DFT results

Task: estimate the v2-sregTM result for rhombohedral LiInO2 (lithium indium oxide) [No. 166] (remark: doubtful).
Answer: harmonic mean of the directional hole effective masses 1.153 m0

Q: What does r²SCAN+D3(BJ) give for tetragonal Na2AgAsO4 [No. 82]?
A: The harmonic mean of the directional hole effective masses is 2.464 m0.

Q: What does HSE06+D3(BJ) give for monoclinic ordered In2Se0.5S2.5 [No. 8]?
A: The harmonic mean of the directional hole effective masses is 1.292 m0, the highest zone-center phonon frequency of the computed cell is 334.9 cm^-1 and the ΔE_mix vs. Cm In2S3 and Cm In2Se3 is 4.680 meV atom⁻¹.

Q: What does GGA-PBEsol give for MgCdHg3O5 [P1] (remark: doubtful: two programs disagree under PBEsol)?
A: The harmonic mean of the directional hole effective masses is 2.091 m0.

Q: What does WC give for trigonal MgLaCuP2 [No. 156]?
A: The harmonic mean of the directional hole effective masses is 0.389 m0.

Task: estimate the HSE result for cubic ordered In0.75Ga0.25Sb [No. 215] (remark: doubtful: the gap is so narrow that the bands may be inverted).
Answer: harmonic mean of the directional hole effective masses 0.044 m0

Q: What does rMGGAC give for rhombohedral ordered AlP0.75As0.25 [No. 160]?
A: The harmonic mean of the directional hole effective masses is 0.416 m0.

Q: What does r²SCAN give for CsRbCdZn2O4 [Cm] (remark: doubtful)?
A: The harmonic mean of the directional hole effective masses is 1.822 m0.

Q: What does r²SCAN give for cubic NaLi2P [No. 225]?
A: The harmonic mean of the directional hole effective masses is 0.399 m0.

Q: What does GGA-PBEsol give for monoclinic YLuH4S4Cl2 [No. 6] (remark: doubtful)?
A: The harmonic mean of the directional hole effective masses is 0.825 m0.

Task: estimate the GGA-PBEsol result for monoclinic ordered Cs0.5Rb0.25K0.25F [No. 10] (remark: doubtful).
Answer: harmonic mean of the directional hole effective masses 2.414 m0

Task: estimate the r²SCAN result for rhombohedral LiNi2IO6 [No. 146] (remark: doubtful).
Answer: harmonic mean of the directional hole effective masses 3.145 m0

Q: What does mBEEF give for monoclinic Mg2ZnSSeTe [No. 5] (remark: doubtful)?
A: The harmonic mean of the directional hole effective masses is 0.695 m0.

Q: What does r²SCAN give for Sn2GeSiO8 [Imm2]?
A: The harmonic mean of the directional hole effective masses is 1.399 m0.

Task: estimate the mBJ result for NaBe4As3 [P4/mmm].
Answer: harmonic mean of the directional hole effective masses 0.354 m0

Q: What does mBJ give for monoclinic CuCdScS3 [No. 8] (remark: doubtful)?
A: The harmonic mean of the directional hole effective masses is 1.966 m0.

Task: estimate the TASK result for rhombohedral SnCdHg3S5 [No. 160].
Answer: harmonic mean of the directional hole effective masses 0.398 m0

Task: estimate the r²SCAN+rVV10 result for Li2Ga2S3Se [C2].
Answer: harmonic mean of the directional hole effective masses 0.602 m0

Q: What does GGA-PBEsol give for cubic LiHfRhSi [No. 216] (remark: doubtful)?
A: The harmonic mean of the directional hole effective masses is 0.911 m0.

Q: What does optB88-vdW give for monoclinic Ca2P2O7 (calcium pyrophosphate) [No. 12]?
A: The harmonic mean of the directional hole effective masses is 2.496 m0.

Q: What does WC give for monoclinic Pb3S2Se [No. 15] (remark: doubtful)?
A: The harmonic mean of the directional hole effective masses is 0.113 m0.

Q: What does r²SCAN give for monoclinic Sr2CaIn2As4 [No. 12]?
A: The harmonic mean of the directional hole effective masses is 0.396 m0 and the highest zone-center phonon frequency of the computed cell is 229.3 cm^-1.

Task: estimate the GGA-PBEsol result for scheelite lutetium niobate.
Answer: harmonic mean of the directional hole effective masses 1.919 m0 and highest zone-center phonon frequency of the computed cell 782.9 cm^-1

Q: What does rVV10 give for rhombohedral Li2TeI6 [No. 148]?
A: The harmonic mean of the directional hole effective masses is 1.810 m0, the VRH shear modulus G is 9.19 GPa, the isotropic Young's modulus in the Voigt–Reuss–Hill (VRH) scheme is 23.44 GPa, the stiffness matrix element C11 is 35.24 GPa and the stiffness matrix element C12 is 10.92 GPa.

Task: estimate the GGA-PBEsol result for tetragonal AgCd2AlSe4 [No. 121].
Answer: harmonic mean of the directional hole effective masses 0.280 m0, VRH shear modulus G 16.82 GPa, isotropic Young's modulus in the Voigt–Reuss–Hill (VRH) scheme 45.90 GPa, stiffness matrix element C11 71.39 GPa and stiffness matrix element C12 49.85 GPa

Task: estimate the GGA-PBEsol result for rhombohedral perovskite potassium niobate (remark: doubtful).
Answer: harmonic mean of the directional hole effective masses 1.649 m0

Q: What does DFT-LDA give for cubic ordered Mg0.5Zn0.5TlF3 [No. 225] (remark: doubtful)?
A: The harmonic mean of the directional hole effective masses is 1.561 m0.

Q: What does DFT-LDA give for tetragonal Sr5Sb2OTe [No. 123]?
A: The harmonic mean of the directional hole effective masses is 0.193 m0.

Task: estimate the BLYP+U result for AuCoS2 [P63/mmc].
Answer: harmonic mean of the directional hole effective masses 0.618 m0

Q: What does BLYP give for triclinic ordered Ga2SeTe0.5S1.5 [No. 1]?
A: The harmonic mean of the directional hole effective masses is 0.838 m0.

Task: estimate the MGGAC result for orthorhombic Ca2SnTe3 [No. 71].
Answer: harmonic mean of the directional hole effective masses 0.317 m0

Q: What does GGA-PBEsol give for orthorhombic ordered Ca0.5Ba0.5TiO3 [No. 38] (remark: doubtful)?
A: The harmonic mean of the directional hole effective masses is 1.289 m0.